Computed values

Task: estimate the r²SCAN result for the (301) tetragonal NaGaGeO4 surface [I-4] (remark: may be polar).
Answer: γ_surf 1.11 J/m²

Task: estimate the r²SCAN+rVV10 result for the (110) cubic La4Rh3 surface [I-43d].
Answer: γ_surf 1.08 J/m²

Task: estimate the r²SCAN result for the (114) surface of HfGe2 [Pmmn].
Answer: γ_surf 1.12 J/m²

Task: estimate the r²SCAN result for the (001) monoclinic CuP15 surface [P21/c].
Answer: γ_surf 0.14 J/m²

Q: What does r²SCAN give for the (101) surface of Ti4NbOs [C2/m]?
A: The γ_surf is 2.32 J/m².

Task: estimate the r²SCAN+rVV10 result for the (11-1) triclinic ZrGe8Si3Se24 surface [P1] (remark: may be polar).
Answer: γ_surf 0.56 J/m²

Task: estimate the r²SCAN result for the (110) orthorhombic Sr2Al2O5 surface [Ima2].
Answer: γ_surf 1.28 J/m²

Q: What does r²SCAN+rVV10 give for the (10-11) rhombohedral KIn3Cl4 surface [R3m]?
A: The γ_surf is 0.24 J/m².

Q: What does r²SCAN give for the (100) tetragonal LiAsTeO6 surface [P42nm]?
A: The γ_surf is 0.92 J/m².

Q: What does r²SCAN give for the (201) orthorhombic TaNbO5 surface [Pnma] (remark: perhaps lowered by a distortion)?
A: The γ_surf is 0.58 J/m².

Task: estimate the r²SCAN result for the (221) cubic Co2AlSi3 surface [Pn-3m] (no spin).
Answer: γ_surf 1.86 J/m²

Task: estimate the r²SCAN result for the (001) tetragonal Li3Zn4NbS8 surface [P-4].
Answer: γ_surf 0.45 J/m²